Simulation summary

diamond cubic Si (Fd-3m), As on Si's site next to interstitial O, charge +1, Cs symmetry, local vibrational mode: the 2nd highest of 2, mostly of atoms other than the defect's O by HSE06 at r2SCAN's lattice -> harmonic vibrational frequency (64-site supercell, single k-point) 645 cm⁻¹
(101) surface of α-cristobalite SiO2 with 4.9 Q³ silanols/nm², band of the O-H stretch of OH bonded to Si (2 modes per cell) at the reacting site before the step O-H* + HfCp(NMe2)3 → O-Hf(C5H5)(NMe2)2* + HNMe2, computational cell 1.6 nm² in area by r2SCAN+rVV10 (remark: such values missed their lab check in r2SCAN+rVV10) -> harmonic freq. (intensity-weighted avg.) 3773 cm⁻¹, anharmonicity-corrected wavenumber (Morse model) 3582 cm⁻¹, harmonic wavenumber ν̃ of the deuterated analogue (D instead of H) 2748 cm⁻¹